Computed values

- Sr2CaZn3Sn4 [P-4m2], neutral Sr vacancy, 30-atom cell, from the pure elements: AM05 (remark: doubtful: it includes the strain energy of another functional's geometry) E_form 3.3 eV
- CuSe2Cl [No. 14]: r2SCAN+D3(BJ)-ATM directional harmonic mean hole mass ⟨1/mh*⟩⁻¹ 1.223 m_e
- AuPt9V2 [No. 123], Co on the Pt site (site 4 of 4), 1 out of 18: r2SCAN+rVV10 (remark: doubtful: it includes the strain energy of another functional's geometry) substitution energy E_sub 0.4 eV
- La6GeAs3S2 [P-1]: r2SCAN lattice parameter a 4.334 angstrom, length of lattice vector b 8.655 angstrom, unit-cell edge length c 9.669 angstrom
- Ba3BiO [R-3m]: r2SCAN N(E) within ~0.4 eV of EF 0.519 states/eV per atom
- Hf2Ti2SnS10 [C2/m], sheet, 2 layers: rVV10 ionisation energy 6.5 eV
- TiNi6Si2Ge2 [No. 38]: r2SCAN computed bandgap 0.0 eV
- HgCuSI [No. 33], (010) surface plane, 8.3-Å-thick slab: r2SCAN E_vac − E_CBM 4.1 eV
- ordered Mg0.75Zn0.25La [No. 123], neutral missing Zn atom, supercell of 32 atoms: PBEsol N(E) within ~0.4 eV of EF 1.044 states/eV per atom
- Zn4Cd2S3Se3 [No. 156], P on the S site (site 1 of 3), 1 out of 12: PBEsol (remark: doubtful) net spin magnetisation per cell 0.260 μB, largest atomic spin magnetic moment 0.019 μB
- Cu4Ni4Pd [No. 139]: PBEsol+SOC N(E) within ~0.2 eV of EF 1.183 states/eV per atom, largest atomic spin magnetic moment 0.288 μB, largest absolute orbital contribution to an atom's magnetic moment 0.029 μB
- GaCu2AuTe4 [No. 121]: r2SCAN N(E) within ~0.4 eV of EF 0.525 states/eV per atom
- CuIr4 [No. 87], (101) surface plane, 12.8-Å-thick slab: LDA (remark: doubtful: it includes the strain energy of another functional's geometry) surface energy γ 3.3 J/m2
- Au4ScCa, slab cut parallel to the (110) plane, with a thickness of about 10 Å: HSE06 computed bandgap 0.0 eV
- Bi3InSe6 [P21/m], (010) surface, 6.2 Å film: N12 (remark: doubtful: it includes the strain energy of another functional's geometry) surface energy γ 0.2 J/m2
- SrTe2 [No. 140], (100) surface plane, 6.9-Å-thick slab: WC ionisation energy 5.2 eV